DFT results

[SG4] SrAuZn₂Sn [I4mm]: atomic volume = 22.1 Å³/atom
[GW (G0W0 from LDA)] KLiS [P4/nmm], on the lattice of RbLiS: calculated energy gap = 4.50 eV
[SCAN+rVV10] YScAs₂ [R-3m], fixed YScSb₂ cell: density of states within about 0.2 eV of the Fermi energy = 0.073 states/eV per atom
[HSE06 hybrid DFT] Pb₂CuAuO₄ [P4/mmm] (remark: without LO-TO splitting): highest-frequency Γ mode without LO–TO splitting = 676 cm^-1